Computed values

Q: What does HSE06 on r2SCAN geometries give for an O atom (bonded to 3 In and 1 Ga at 1.93 to 2.26 Å) in amorphous InGaZnO4 (defect-free, quenched sample 8) (remark: such values missed their lab check; a learned potential made the glass)?
A: The electric quadrupole coupling constant C_Q of the O-17 nucleus is -2.15 MHz.

Q: What does HSE06 ΔSCF on r2SCAN+rVV10 geometries give for a C atom (in C4H11OSi; bonded to 2 H, O and C) of the adsorbed product of the step O-H* + SiMe3(OEt) → O-SiMe2(OEt)* + CH4 on amorphous SiO2 with 4.1 OH per nm² (coverage 0.69 per nm²) (remark: its lab check passed, but had no case like this; one small patch, and a learned potential made the glass; the surface is metastable, as it has a lower form; the product may have lower forms)?
A: The BE(C 1s) relative to E_vac of the surface prior to adsorption (single-line experimental calibration) is 292.10 eV.